Task: estimate the r2SCAN+rVV10 result for tetrakis(dimethylamido)hafnium adsorbed on a full inhibitor layer of (dimethylamino)trimethylsilane (bound by SiMe3(NMe2) + H* → SiC3H9* + C2H7N; 2.8 per nm²), less one molecule per cell, on hydroxylated wurtzite ZnO(0001), with 5.6 bridging OH per nm² (1.44 nm² cell) (remark: the polar slab has an unscreened field).
Answer: shortest distance from the molecule's N to the surface's Zn 2.02 angstrom, shortest distance from the molecule's Hf to the surface's O 2.21 angstrom, vertical position of the precursor's Hf atom relative to the topmost non-hydrogen atom of the unperturbed layer, positive above -0.4 angstrom and net Bader charge on the adsorbed molecule 0.06 e